Within transition-state theory on r2SCAN+rVV10, the reaction 2 CH3SO3* → C2H6SO3* + SO3* at a full inhibitor layer of methanesulfonic acid (bound by MeSO3H → CH3SO3* + ½ H2; 5.6 per nm²) on pristine TiN(100) (cell footprint 1.78 nm²) (remark: this method missed its lab check on layers' densities and losses; faster ways of decomposing weren't searched; other bonds change too; the product can fall back, so it assumes a further step that takes 1 s; the products may lie far above their lowest places; with estimated vibrations) is found to have a log10 of the net rate per site in s⁻¹, ignoring competing reactions (150 °C) of -26.7, a log10 of the net rate per site in s⁻¹, ignoring competing reactions (250 °C) of -21.5, a log10 of the net rate per site in s⁻¹, ignoring competing reactions (350 °C) of -18.0 and a log10 of the net rate per site in s⁻¹, ignoring competing reactions (450 °C) of -15.5. Within transition-state theory on ωB97M-V//r2SCAN+rVV10, the reaction Ru(tmm)(CO)3 → Ru(tmm)(CO)2* + CO (Ru(tmm)(CO)3 = tricarbonyl(trimethylenemethane)ruthenium) on Si(110) at 1 ML H coverage (one H on every top-layer Si) (surface cell area 1.25 nm², p = 10 Pa) (remark: r2SCAN+rVV10 missed its lab check on sticking probabilities) is found to have a log10 of the net rate per site in s⁻¹, ignoring competing reactions (150 °C) of -15.3, a log10 of the net rate per site in s⁻¹, ignoring competing reactions (250 °C) of -12.3, a log10 of the net rate per site in s⁻¹, ignoring competing reactions (350 °C) of -10.3 and a log10 of the net rate per site in s⁻¹, ignoring competing reactions (450 °C) of -8.8. The reaction O-H* + ZrCl4 → O-ZrCl3* + HCl at a full inhibitor layer of butanethiol (bound by BuSH + OH* → C4H9S* + H2O; 3.3 per nm²), less one molecule per cell, on a-HfO<sub>2</sub> (6.7 OH/nm²) (surface cell area 1.19 nm², p = 10 Pa) was studied in transition-state theory on optB88-vdW//r2SCAN+rVV10 (remark: not checked against measurements; an unconfirmed saddle; one patch of a glass that a learned potential made; the separated products may be too high; with estimated vibrations), where its log10 of the net rate per site in s⁻¹, ignoring competing reactions (150 °C) equals 1.8, its log10 of the net rate per site in s⁻¹, ignoring competing reactions (250 °C) equals 3.9 and its log10 of the net rate per site in s⁻¹, ignoring competing reactions (350 °C) equals 4.0. The reaction O-H* + Mn(iPr-amd)2 → O-Mn(iPr-amd)* + HiPr-amd (Mn(iPr-amd)2 = bis(N,N'-diisopropylacetamidinato)manganese) at a full inhibitor layer of (dimethylamino)trimethylsilane (bound by SiMe3(NMe2) + H* → SiC3H9* + C2H7N; 2.8 per nm²) on a-SiO<sub>2</sub> (4.1 OH/nm²) (surface cell area 1.45 nm², p = 10 Pa) was studied in transition-state theory on rev-vdW-DF2//r2SCAN+rVV10 (remark: not checked against measurements; a higher saddle may lie on the way; one patch of a glass that a learned potential made; the slab has a lower form; with estimated vibrations), where its log10 of the net rate per site in s⁻¹, ignoring competing reactions (150 °C) equals -38.5, its log10 of the net rate per site in s⁻¹, ignoring competing reactions (250 °C) equals -32.4 and its log10 of the net rate per site in s⁻¹, ignoring competing reactions (350 °C) equals -28.3.